According to PET-OMAD-S (machine-learned potential), a two-dimensional structure of lead(II) oxide has a highest Gamma-point phonon wavenumber of the calculated cell of 441.2 cm^-1.
According to RPBE, TaSi$_2$CGe$_2$ in P3m1 (on the lattice of PbSi2CGe2) has an electronic DOS in a window of about ±0.2 eV centered on the Fermi energy of 0.451 states/eV per atom.
At the r2SCAN+D3(BJ) level, WZrS$_3$Se in P3m1 (+2.4% biaxial strain in the (0001) plane, other dimensions held) (remark: doubtful) shows an electronic DOS in a window of about ±0.2 eV centered on the Fermi energy of 0.213 states/eV per atom.
According to PBE+D3(BJ), Ga4TeSe2S in P3m1 has a hole effective mass (harmonic mean over directions) of 0.259 mₑ.
According to LDA, L12 Ag$_3$In has a ΔE$_f$ of -0.06 eV atom⁻¹.
At the vdW-DF2 level, YRu$_2$Si$_2$ in I4/mmm shows an electronic DOS in a window of about ±0.2 eV centered on the Fermi energy of 0.481 states/eV per atom.
According to SevenNet-0 (machine-learned potential), CdZnSnO$_4$ in Imma has a shear modulus (VRH average) of 43.86 GPa and an aggregate Young's modulus Y (VRH) of 117.7 GPa.
At the PBE+D3(BJ) level, Hf2Pt2SSe7 in P3m1 (+1.5% biaxial strain in the (0001) plane) shows a (0001) out-of-plane strain of -1.242 %.